Calculated properties

We ran GGA-PBEsol on the band of the Ge-H stretch of GeH bonded to Ge and two Si (one mode per cell) at the reacting site after the step H2O(g) → OH* + H* (at the two atoms of one dimer (bare Ge and bare Ge)) on Si(001)-2×1 with all other surface sites capped by H (cell area 2.4 nm²) (remark: the product may have lower forms) and found that its bond length averaged over the stretching bonds is 1.546 Å.

We ran rev-vdW-DF2 on the band of the Si-O stretch of O bonded to two Si (mixed with the O-Si stretch of SiH3 bonded to O; one mode per cell) at the reacting site before the step O-SiH3* + H2O → O-SiH2(OH)* + H2 (earlier: SiH3(NiPr2) binds at O-H and loses NiPr2 as HNiPr2) on hydroxylated α-cristobalite SiO$_2$(101) (single silanols, 4.9 OH/nm²) (cell area 1.6 nm²) and found that its bond length averaged over the stretching bonds is 1.617 Å.

When the band of the antisymmetric Si-C stretch of CH3 bonded to Si (mixed with the rock of CH3 bonded to Si; 2 modes per cell) at the reacting site after the step O-H* + SiMe3(NMe2) → O-SiMe3* + HNMe2 on hydroxylated α-Al$_2$O$_3$(0001) (15.3 bridging OH/nm²) (cell area 1.4 nm²) is calculated with rev-vdW-DF2 (remark: the product may have lower forms), the bond length averaged over the stretching bonds is 1.890 Å.